Calculated properties

Within DFT-r2SCAN, Li3Al(BO3)2 (P-1) is found to have an elastic constant C24 of -29.4 GPa, an elastic constant C25 of 10.0 GPa, an elastic constant C26 of -12.4 GPa, an elastic constant C34 of -40.7 GPa, an elastic constant C35 of -2.3 GPa and an elastic constant C36 of 1.3 GPa.

Ca3Cu2Si4O14 (C2/c) was studied in DFT-r2SCAN (remark: elastically unstable), where its elastic constant C44 equals -2.7 GPa, its elastic constant C55 equals 45.6 GPa, its elastic constant C66 equals 16.6 GPa, its elastic constant C15 equals -22.4 GPa, its elastic constant C25 equals 15.4 GPa and its elastic constant C35 equals -5.0 GPa.

Zr5SnP2 (I4/mcm) was studied in DFT-r2SCAN, where its elastic constant C11 equals 249 GPa, its elastic constant C12 equals 68.2 GPa, its elastic constant C13 equals 82.4 GPa, its elastic constant C33 equals 210 GPa, its elastic constant C44 equals 77.9 GPa and its elastic constant C66 equals 77.9 GPa.

Within r2SCAN+rVV10, GaTeBr (Cmc21) is found to have an elastic constant C44 of 13.6 GPa, an elastic constant C55 of 25.2 GPa and an elastic constant C66 of 5.5 GPa.